DFT results

According to r2SCAN+U, V₃Mg₂O₈ (space group P6₃mc, #186) has a volume of 11 Å³/atom.
At the r2SCAN+U level, Mo₃O₈ (space group C2/m, #12) shows a bulk modulus of 25 GPa.